Simulation summary

* In2C3N6 [C2/m]: r²SCAN+D4 calculated minimum direct energy gap 1.910 eV
* Na2O [P-3m1, No. 164]: HSE calculated minimum direct energy gap 1.878 eV
* O1-NiO2: M06-SX calculated minimum direct energy gap 3.329 eV
* Mg3Cd2HgTe6 [P3m1, No. 156]: TASK calculated minimum direct energy gap 1.427 eV